First-principles data

2H-AlN, O_N-Ti_Al complex, charge -1, spin 3/2, about C1 symmetry, nucleus: Al with 4 N at 1.81 to 1.90 Å, 3.2 Å from the atom with the most spin
functional: PBEsol on HSE06 geometries
remark: the isotropic part lacks core polarization
isotropic component of the aluminum-27 hyperfine interaction: 14.4 MHz
²⁷Al anisotropic hyperfine constant b (A∥ = a + 2b): 0.75 MHz